[r2SCAN+rVV10] Zr(NEtMe)4 adsorbed on Si(100)-(2×1), with one H on each dimer atom, molecularly adsorbed at 0.42 per nm²: net charge of the adsorbed species by Bader partitioning = 0.02 e, adsorption-induced vacuum level shift = -0.21 eV
[HSE06 ΔSCF on r2SCAN+rVV10 geometries] hydroxylated monoclinic HfO₂(1̄11) surface (2.3 terminal OH/nm², 2.3 bridging OH/nm²), O atom (in C8H8O2Ru; bonded to C, and to Hf of the surface) of the adsorbed product of the step Ru(chd)(CO)3 → Ru(chd)(CO)2* + CO (chd = 1,3-cyclohexadiene), adsorption density 0.76 nm⁻² (remark: not checked against measurements; the product may have lower forms): core-level O 1s binding-energy shift (relative to O bonded to C in gaseous Ru(chd)(CO)3) = -1.21 eV
[ωB97M-V//r2SCAN+rVV10] amorphous SiO₂ with 4.1 OH per 100 Å² of surface, reaction O-H* + Ru(tmm)(CO)3 → O-Ru(CO)3(tmm·H)* (Ru(tmm)(CO)3 = tricarbonyl(trimethylenemethane)ruthenium) at a full inhibitor layer of pivalic acid (bound by tBuCOOH + OH* → C5H9O2* + H2O; 2.8 per nm²), less one molecule per cell,, A = 1.45 nm² per cell (remark: not checked against measurements; an unconfirmed saddle; one patch of a glass that a learned potential made; the slab has a lower form): transition-state energy relative to the separated reactants = 0.85 eV, activation energy from the adsorbed state = 1.61 eV, TS energy on the inhibited surface relative to that on the uninhibited surface, each at its best site = 0.72 eV
[LAK on r2SCAN geometries] a-InGaZnO₄ at a low density of 5.24 g/cm³, Zn atom (bonded to 4 O; 2.95 Å from the defect) at an O vacancy (charge 0; the missing O was bonded to 1 Ga and 2 Zn; nearest metals Ga at 1.6 Å, Zn at 1.7 Å, Zn at 2.1 Å, Zn at 2.9 Å and Ga at 3.0 Å) (remark: such values missed their lab check; a learned potential made the glass; includes a lasting rearrangement of the glass): C_Q(⁶⁷Zn) = -15.7 MHz
[r2SCAN+rVV10] Mo(110), with half a layer of O in threefold hollows (2×1), surface Mo atom (bonded to O and 10 Mo, and to C of the adsorbate; 1.0 Å below the adsorbate-free surface's top heavy atom) beside intact adsorbed CO, coverage 0.89 per nm²: Mo–O bond length = 2.10 angstrom, Mo-Mo bond length (min) = 2.66 angstrom, longest Mo-Mo bond distance = 3.29 angstrom, Mo(surface)-C(adsorbate) bond distance = 2.01 angstrom
[LAK on r2SCAN geometries] amorphous 1:1:4 indium-gallium-zinc oxide, Ga atom (bonded to 4 O at 1.78 to 1.92 Å), defect-free quenched configuration #3 (remark: such values missed their lab check; a learned potential made the glass): gallium-71 quadrupolar coupling C_Q = -23.3 MHz
[r2SCAN-D4//ωB97X-D3(BJ)] the gas-phase dissociation AuMe(NH3) → Au(NH3) + CH3 (remark: not checked against measurements): bond cleavage energy at 0 K = 3.25 eV
[rev-vdW-DF2] outward H diffusion at the Si-terminated (112) surface of tetragonal MoSi₂, 1.2 H/nm², most stable site at 2.15–4.3 Å depth → most stable site at depth ≤ 2.15 Å (remark: not checked against measurements): overall electronic energy barrier (w/o ZPVE) = 0.08 eV, ZPE correction to the activation energy = -0.04 eV, preexponential factor A at 300 °C = 1.1e+13 s⁻¹
[r2SCAN ΔSCF on r2SCAN+rVV10 geometries] amorphous Si3N4 with 4.3 NH2 and 4.3 NH per nm², Zr atom (bonded to 3 N and 5 C, and to N of the surface) of intact adsorbed ZrCp(NMe2)3, coverage 0.86 per nm² (remark: not checked against measurements; one small patch, and a learned potential made the glass; the surface is metastable, as it has a lower form; partly dissociated, with a bond stretched by over 18%; a bond of the surface opens; less sure for a transition metal in a compound): core-level Zr 3d5/2 binding-energy shift (relative to Zr bonded to 3 N and 5 C in gaseous ZrCp(NMe2)3) = 0.08 eV, initial-state part of the Zr 3d5/2 shift (relative to Zr bonded to 3 N and 5 C in gaseous ZrCp(NMe2)3) = 1.02 eV, final-state (screening) part of the Zr 3d5/2 shift (relative to Zr bonded to 3 N and 5 C in gaseous ZrCp(NMe2)3) = -0.94 eV
[ωB97M-V//r2SCAN+rVV10] trisilylamine adsorbed on bare monoclinic ZrO2(-111), coverage 0.75 per nm², reacted: split into SiH3 (on O) and Si2NH6 (on Zr), 1 Si-N bond opened (remark: not checked against measurements; other products may be lower): reaction energy for chemisorption from the gas, with reaction at the surface (negative = exothermic) = -2.64 eV
[PBE0-D3(BJ)//ωB97X-D3(BJ)] the gas-phase dissociative ionization e⁻ + MoOBr2 → MoOBr + Br⁺ + 2 e⁻ (remark: not checked against measurements): Eth (thermochemical, 0 K) = 15.55 eV
[HSE06 on r2SCAN geometries] amorphous In2O3, O atom (bonded to 4 In; 3.89 Å from the defect) at an O vacancy (charge +2; the missing O was bonded to 3 In; nearest metals In at 2.5 Å, In at 2.7 Å, In at 2.8 Å, In at 2.9 Å and In at 3.6 Å) (remark: such values missed their lab check; a learned potential made the glass; the sign means little, as η is near 1): ¹⁷O NMR quadrupolar coupling parameter C_Q = -1.78 MHz